First-principles data

crystal & space group & theory & remark & bulk elastic modulus [GPa] \\
\hline
Hf$_{2}$Ti$_{3}$CN$_{4}$ & I4mm, no. 107 & DFT (PBEsol) & - & 274 \\
CdZn$_{3}$Se$_{2}$Te$_{2}$ & R3m, no. 160 & PET-OMat-S (machine-learned potential) & - & 44 \\
ZrZnGa$_{2}$ & P4/mmm, no. 123 & r2SCAN meta-GGA & - & 114 \\
Be$_{2}$GeSiAs$_{2}$P$_{2}$ & P1, no. 1 & DFT (PBEsol) & - & 86 \\
MgLaRhSi$_{2}$ & I$\bar{4}$m2, no. 119 & DFT (PBEsol) & - & 112 \\
Cs$_{4}$Cu$_{2}$SbBi & Amm2, no. 38 & DFT (PBEsol) & - & 13 \\
Ba$_{2}$ZrSnO$_{6}$ & Fm$\bar{3}$m, no. 225 & r2SCAN meta-GGA & - & 162 \\
Sr$_{5}$CaSn$_{10}$ & Amm2, no. 38 & r2SCAN meta-GGA & - & 36 \\
MgZn6O7 & R3m & MACE-MPA-0 (machine-learned potential) & - & 128 \\
Sc4AlN3 & P63/mmc & HSE06 hybrid DFT & - & 148 \\
Y5SiSe4 & I4/m & MACE-MPA-0 (machine-learned potential) & - & 71 \\
cesium hexafluoroiodate(V) (CsIF$_{6}$) & R$\bar{3}$, no. 148 & PET-MAD-S 1.6 (machine-learned potential) & - & 14 \\
Ge$_{5}$Si$_{4}$C & R3m, no. 160 & DFT (PBEsol) & - & 87 \\
Ir$_{7}$Rh$_{2}$ & P$\bar{3}$1m, no. 162 & DFT (PBEsol) & - & 368 \\
PtTeSeS$_{3}$ & P$\bar{1}$, no. 2 & rVV10 & - & 38 \\
Ni$_{4}$Au$_{2}$CuAgPb$_{8}$ & C2/m, no. 12 & DFT (PBEsol) & - & 84 \\
Ca$_{2}$AgGaSe$_{4}$ & I$\bar{4}$2m, no. 121 & PET-OMat-S (machine-learned potential) & - & 38 \\
Rb$_{2}$TiBr$_{2}$Cl$_{4}$ & I4/mmm, no. 139 & DFT (PBEsol) & - & 14 \\
NaAsS$_{2}$ & C2/c, no. 15 & DFT (PBEsol) & - & 27 \\
WVO$_{4}$ & I4$_{1}$md, no. 109 & HSE06 hybrid DFT & - & 271 \\
Mg6CrWN8 & Cm & PET-OMat-S+D3(BJ) (machine-learned potential) & - & 121 \\
Mn$_{5}$CuGe$_{2}$ & Amm2, no. 38 & SevenNet-0 (machine-learned potential) & doubtful: it relaxed to a cell whose proportions differ from the given one's by over 8% & 85 \\
Nb$_{2}$Pt$_{2}$Ag$_{5}$Pd$_{3}$ & Cm, no. 8 & PET-MAD-S 1.6 (machine-learned potential) & - & 134 \\
Ba$_{2}$CaLaTe$_{4}$ & P2/m, no. 10 & DFT (PBEsol) & - & 41 \\